Calculated properties

hybrid DFT (HSE06) gives substitutional sodium on the hafnium site in baddeleyite-type hafnia (spin magnetic moments of 1 and 0 μB in charge states 0 and -1, respectively, metastable in charge state 0) (remark: from an extrapolated curve; such values missed their lab check) a relaxation energy (charge 0, from the geometry of charge -1) of 1.25 eV and a Huang Rhys factor (charge 0, from the geometry of charge -1) of 37.